First-principles data

Q: What does rev-vdW-DF2 give for atomic Ni adsorbed on Ni/Si-terminated NiSi(010) (axes b < a < c)?
A: The d_min(Ni–Si), adsorbate Ni to surface Si is 2.17 Å and the shortest bond between an Ni atom of the adsorbate and an Ni atom of the surface is 2.37 Å.